Formula, Space group, Case, Method, Remark, Result
La3GaO, C2/m, -, r²SCAN, -, density of states within about 0.2 eV of the Fermi energy 0.788 states/eV per atom
eta-AuSn4, Ccce, "(100) surface, 6.6 Å film", GGA-PBEsol, "doubtful: the k-mesh, or the interpolation on it, may be too coarse", density of states within about 0.2 eV of the Fermi energy 0.377 states/eV per atom
Pd5Cu2Sb, I4/mmm, "(100)-oriented surface, 6.1 Å thin film", r2SCAN+SOC, -, density of states within about 0.2 eV of the Fermi energy 0.488 states/eV per atom
BaCuSe2, P4/nmm, -, GGA-PBEsol, -, density of states within about 0.2 eV of the Fermi energy 0.321 states/eV per atom; shear modulus (VRH average) 20.84 GPa; Hill-averaged Young's modulus 55.17 GPa; elastic stiffness coefficient c11 79.57 GPa; elastic stiffness coefficient c12 54.54 GPa; elastic stiffness coefficient c13 29.16 GPa
Mn2Zr2CGe2, I4/mmm, "(100)-oriented surface, 3.8 Å thin film", HSE, -, density of states within about 0.2 eV of the Fermi energy 0.366 states/eV per atom; spin polarization near EF 26.22 %; highest spin moment of any atom 4.308 Bohr magnetons
WMo4Si3, I4/mcm, "(101)-oriented surface, 10.9 Å thin film", r2SCAN+SOC, -, density of states within about 0.2 eV of the Fermi energy 0.697 states/eV per atom
Nb2VSi2, P4/mbm, "(101)-oriented surface, 12.4 Å thin film", HISS, -, density of states within about 0.2 eV of the Fermi energy 0.414 states/eV per atom
CaMgGa3, I-4m2, "(100) surface, 8.5 Å film", LDA, doubtful, density of states within about 0.2 eV of the Fermi energy 0.423 states/eV per atom
Lu2PbCl2, R-3m, "freestanding sheet, 2-layer-thick film", vdW-DF-cx, -, density of states within about 0.2 eV of the Fermi energy 0.202 states/eV per atom
La2Ir2Cu, Immm, "(100)-oriented surface, 4.3 Å thin film", GGA-PBEsol, doubtful, density of states within about 0.2 eV of the Fermi energy 0.711 states/eV per atom
YHfIr2, P4/mmm, "(110) surface, 9.1 Å film", HSE, -, density of states within about 0.2 eV of the Fermi energy 0.376 states/eV per atom
La2Pd6Zn, P-3m1, "(0001)-oriented surface, 11.7 Å thin film", r²SCAN, -, density of states within about 0.2 eV of the Fermi energy 0.170 states/eV per atom
RuPt, R-3m, "(10-11) surface, 9.3 Å film", GGA-PBEsol, -, density of states within about 0.2 eV of the Fermi energy 1.124 states/eV per atom
Ti2RhNiSb2, R3m, "(11-20)-oriented surface, 4.2 Å thin film", LDA, -, density of states within about 0.2 eV of the Fermi energy 0.821 states/eV per atom; spin polarization near EF 54.96 %; highest spin moment of any atom 0.544 Bohr magnetons
NiAs-type titanium(II) sulfide, -, -, r²SCAN, -, density of states within about 0.2 eV of the Fermi energy 0.617 states/eV per atom; average Fermi velocity 2.746 10⁵ m/s
TlFeS2, C2/m, "(100) surface, 10.1 Å film", r2SCAN+rVV10, not the ground state; doubtful, density of states within about 0.2 eV of the Fermi energy 0.835 states/eV per atom
ZrMoSi, Pnma, "(010)-oriented surface, 7.0 Å thin film", GGA-PBEsol, -, density of states within about 0.2 eV of the Fermi energy 0.616 states/eV per atom
Ta3Nb8, C2/m, "(001)-oriented surface, 6.2 Å thin film", rev-vdW-DF2, -, density of states within about 0.2 eV of the Fermi energy 1.092 states/eV per atom
barium monosilicide, Pnma, -, MVS, -, density of states within about 0.2 eV of the Fermi energy 0.184 states/eV per atom
Y6In5Ga, Cmmm, "(010) surface, 15.6 Å film", r²SCAN, -, density of states within about 0.2 eV of the Fermi energy 0.634 states/eV per atom
IrPd3, I4/mmm, "(100)-oriented surface, 5.8 Å thin film", r2SCAN+SOC, -, density of states within about 0.2 eV of the Fermi energy 1.486 states/eV per atom
Sc2Cu2Sn, Cmmm, "(110)-oriented surface, 11.8 Å thin film", r2SCAN+SOC, -, density of states within about 0.2 eV of the Fermi energy 0.707 states/eV per atom
CaPd2InGa, -, "(100) thin film, ca. 9 Å thick, in the ordered crystal's own setting, outermost Ga sites occupied by Si", r²SCAN, -, density of states within about 0.2 eV of the Fermi energy 0.501 states/eV per atom
Pt5Ag, Cmmm, -, GGA-PBEsol, -, density of states within about 0.2 eV of the Fermi energy 1.141 states/eV per atom; shear modulus (VRH average) 75.47 GPa; Hill-averaged Young's modulus 206.1 GPa; polycrystalline Poisson's ratio ν (Hill average) 0.365; polycrystalline longitudinal sound velocity 4.248 km/s; polycrystalline transverse sound velocity 1.957 km/s